DFT results

Compound; Symmetry; System; Method; Remark; Result
unimolecular decomposition of GeH2(OH2)(g) to GeH(OH2)(g) and H(g); -; -; ωB97M-V//ωB97X-D3(BJ); not checked against measurements; dissociation energy at 0 K 2.98 eV
amorphous phase of In-Ga-Zn-O with 1:1:2 cation stoichiometry; -; "O atom (bonded to 1 In, 1 Ga and 1 Zn; 3.01 Å from the defect) at an O vacancy (charge 0; the missing O was bonded to 1 In, 1 Ga and 2 Zn; nearest metals Zn at 1.6 Å, Zn at 1.7 Å, In at 2.1 Å, Ga at 2.9 Å and Ga at 3.7 Å)"; HSE06 on r²SCAN geometries; "such values missed their lab check; a learned potential made the glass; includes a lasting rearrangement of the glass"; ¹⁷O quadrupole coupling C_Q (eQV_zz/h) 4.67 MHz
amorphous Al2O3 with 7.2 OH/nm²; -; reaction Hf(OtBu)4 → Hf(OtBu)3* + OtBu* (Hf(OtBu)4 = tetrakis(tert-butoxo)hafnium), in-plane cell area 2.22 nm²; ωB97M-V//r²SCAN+rVV10; "r2SCAN+rVV10 missed its lab check on barriers; one patch of a glass that a learned potential made; the saddle may be that of another motion; the slab has a lower form"; transition-state energy relative to the separated reactants -1.42 eV
Au; Fm-3m; cleavage through a sheet of In on Au sites in the (111) plane, 3.39 In per nm² or 1 per 4 primitive cells of the plane, neutral cell, cut between atomic planes 2.38 Å apart; DFT-r2SCAN; not checked against measurements; "change in the work of rigid separation from the pure host value, per indium atom -0.55 eV; critical cleavage stress σ_c for rigid separation 10.5 GPa; relative shift of the maximum traction from the pure-crystal value -19.0 %"
SiMe3F adsorbed on bare Si(100), with buckled dimers (p(2×2)); -; coverage 0.85 per nm², reacted: split into SiC3H9 (on Si) and F (on Si), 1 Si-F bond opened; rev-vdW-DF2//r²SCAN+rVV10; "the same calculation in r2SCAN+rVV10 missed its lab check; other products may be lower"; energy change on reactive adsorption of the gas-phase molecule (negative if exothermic) -1.93 eV
polar orthorhombic (Pca21) HfO2; -; clamped to the polar phase's (111) plane at -2% biaxial strain, in its own lowest orientation; DFT-PBEsol; not checked against measurements; total energy relative to the ferroelectric orthorhombic (Pca2_1) film 0.0 meV per formula unit
bare Ru(0001); -; "surface Ru atom (bonded to 9 Ru, and to C and Co of the adsorbate; level with the adsorbate-free surface's top heavy atom; one of 2 alike) beside reacted CoCp(CO)2 (split into C6H5CoO (on Ru) and CO (on Ru)), coverage 0.99 per nm²"; r²SCAN ΔSCF on r²SCAN+rVV10 geometries; "its lab check passed, but had no case like this; other products may be lower"; "BE(Ru 3d5/2) relative to the Fermi edge with single-line experimental calibration 279.69 eV; ruthenium 3d5/2 core-electron binding energy shift (ΔCEBE) from the same level in the substrate -0.30 eV; Ru 3d5/2 BE shift from the substrate line (initial-state part only) -0.27 eV; final-state relaxation term in BE(Ru 3d5/2) − BE(substrate Ru 3d5/2) -0.03 eV"
amorphous InGaZnO4 (cooled at 270 K/ps); -; "O atom (bonded to 1 In, 1 Ga and 2 Zn; 3.94 Å from the defect) at interstitial H (charge +1; as a hydroxyl; nearest metals Zn at 2.3 Å, Zn at 2.4 Å, Ga at 2.5 Å, Ga at 2.8 Å and In at 3.2 Å)"; DFT-r2SCAN; "not checked against measurements; a learned potential made the glass; without the cell's charged background, about 0.2 eV higher per unit of positive charge; with the core hole its sign may differ"; "initial-state O 1s core-level binding energy shift relative to the O average in the defect-free film -0.10 eV; initial-state O 1s core-level shift (CLS) from the same atom's binding energy in the pristine structure -0.13 eV"
amorphous phase of In-Ga-Zn-O with 3:1:2 cation stoichiometry; -; "In atom (bonded to 5 O; 2.53 Å from the defect) at interstitial H (charge +1; as a hydroxyl; nearest metals Zn at 2.4 Å, In at 2.5 Å, Ga at 2.6 Å, Ga at 2.9 Å and In at 2.9 Å)"; HSE06 on r²SCAN geometries; "such values missed their lab check, which had only other elements; a learned potential made the glass; includes a lasting rearrangement of the glass"; C_Q(¹¹⁵In) 80 MHz
Si-doped Σ3 (112)[1-10] symmetric tilt grain boundary of fcc Ir; -; number of solute atoms per unit GB area = 1.38 nm⁻²; DFT-r2SCAN; this method missed its lab check; strongest-binding-site segregation energy, relative to the most stable site in bulk Ir (negative if bound) -0.50 eV
the Σ19 (331)[1-10] symmetric tilt grain boundary in rock-salt HfN; -; -; DFT-r2SCAN; not checked against measurements; "GBE 1.895 J m⁻²; excess volume divided by interface area, δV 0.68 Å"
Ti at the coincidence interface of Ru(0001) with Ti(0001); -; substituting on the most compressed Ru site, one solute atom per 1.01 nm², matched at 16:13 surface cells, rotated by 13.9°, Ti strained by 2.2% and 2.2%; DFT-r2SCAN; "not checked against measurements; an idealized interface, with no sites tried inside the Ti"; segregation energy relative to a substitutional site in bulk Ru (negative = favorable segregation) -0.09 eV
bare, unpassivated NiSi(010) (space group No. 62, Pnma setting, b shortest); -; "C atom (bonded to 3 H and C; one of 3 alike) of intact adsorbed GaEt3, θ = 0.89 nm⁻²"; r²SCAN ΔSCF on r²SCAN+rVV10 geometries; "its lab check passed, but had no case like this; the thin slab distorts; the surface is metastable, as it has a lower form; partly dissociated, with a bond stretched by over 18%; at best metastable, as a reacted form is lower"; BE(C 1s) relative to the Fermi edge with single-line experimental calibration 284.12 eV
cubic TiSrO3; Pm-3m, #221; arsenic on the oxygen site (AsO); r²SCAN with HSE06 band edges; "the host's gap is unsure; this method missed its lab check"; "(3+/+) level relative to the valence band maximum 2.43 eV; (3+/+) level's depth below the conduction band minimum 0.90 eV; (+/-) level relative to the valence band maximum 2.53 eV; (+/-) level's depth below the conduction band minimum 0.81 eV"
hexagonal GaN; -; strontium on the gallium site (SrGa), charge state -1, free-carrier scattering neglected, directionally averaged; HSE06 (partly with r²SCAN force constants) + T-matrix and Boltzmann transport; "the same calculation in r2SCAN missed its lab check on dopants that give free carriers; the defect's scattering is probably a little low; from a small supercell, whose images affect the defect strongly"; "κ_lat(300 K) at a defect concentration of 1×10¹⁷ cm⁻³ 238 W/mK; κ_L at room temperature with 1 × 10¹⁸ defects/cm³ 230 W/mK; lattice thermal conductivity κ_l (300 K, 1e19 defects/cm³) 190 W/mK; lattice heat conductivity for 1 × 10²⁰ defects per cubic centimetre at room temperature 101 W/mK; lattice thermal conductivity (LTC) with 1 × 10^21 defects/cm^3 at room temperature 32.8 W/mK"
CHCHC adsorbed on Ni-terminated δ-Ni2Si(100) (axes b < a < c); -; -; rev-vdW-DF2; -; "total net Bader charge summed over the adsorbate atoms -1.60 e; adsorption-induced work function shift Δφ for a surface area of 1.05 nm² per adsorbate -0.33 eV; ω_max of the adsorbate (harmonic) 3045 1/cm"
decomposition of adsorbed SiCl3CH3 to adsorbed CH3 and adsorbed SiCl3 on the Mo(110) surface; -; -; RPBE//rev-vdW-DF2; "the path may rise further; only an estimate, as no saddle converged; further bonds break past the saddle; the reactant is unbound in this method, so this means little"; intrinsic activation energy of the surface step, from the adsorbed reactant 0.23 eV
gas-phase ligand exchange Pt(CH3)2(cod) + SiH2Cl2 → Pt(CH3)(cod)Cl + SiH2ClCH3; -; cod: 1,5-cyclooctadiene; r²SCAN-D4//ωB97X-D3(BJ); "not checked against measurements; part of the path wasn't followed, so the barrier may be higher"; singlet TS enthalpy relative to isolated reactants (T = 298 K) 117.6 kJ/mol
monoclinic ZrO2; P21/c; Li on Zr's site, net spin 1 μB at charge -2 and 0 μB at charge -3; HISS; "one charge is never the lowest (negative U); this method missed its lab check"; "(2-/3-) level relative to the valence band maximum 1.93 eV; (2-/3-) level's depth below the conduction band minimum 4.21 eV"
gas-phase reaction Rh(Me-amd)(CO)2 + SiH4 → RhH(Me-amd)(SiH3)(CO)2; -; Me-amd: N,N'-dimethylacetamidinate; ωB97M-V//ωB97X-D3(BJ); this method missed its lab check on activation energies; singlet TS enthalpy relative to isolated reactants (T = 298 K) 43.2 kJ/mol
neutral Sc atom interacting with a neutral In atom in vacuum; -; lowest-energy electronic solution found, interaction potential in units of the bare nucleus–nucleus Coulomb energy; scalar-relativistic r²SCAN; not checked against measurements; "screening function at r = 0.7 Å 0.0276; screening function at r = 0.8 Å 0.0191; screening function at r = 0.9 Å 0.0137; screening function at r = 1 Å 0.0101; screening function at r = 1.1 Å 0.00747; screening function at r = 1.2 Å 0.00555"
Y-doped layered hexagonal Al0.67Sc0.33N (4.17% of cation sites, layers held flat); -; fully relaxed, single Al30Sc16Y2N48 SQS; DFT (LDA); the same calculation in HSE06 missed its lab check; calculated electronic band gap (counting any defect levels) 1.24 eV
SF6 adsorbed on β-Si3N4(0001) with 6.0 OH and 6.0 NH per nm²; -; coverage 0.67 per nm², intact; HSE06-D3//r²SCAN+rVV10; "not checked against measurements; the surface is metastable, as it has a lower form"; binding energy to the surface (negative if bound) -0.24 eV
SiClI3 surface species on a Mo5Si3(110) slab with silicon termination; -; -; RPBE//rev-vdW-DF2; "the same calculation in rev-vdW-DF2 missed its lab check; some starts fell apart, so it may be short-lived"; "ΔE_ads (negative for stable adsorption) -0.64 eV; formation energy referenced to gas-phase HCl, SiH4, HI and H2 -3.04 eV"